- Al2GaPd3Zr3 (space group Amm2), Amm2 order with 50% unlike pairs: LDA (remark: doubtful: it includes the strain energy of another functional's geometry) E − E(Amm2 order, 33% unlike pairs) -0.019 meV/atom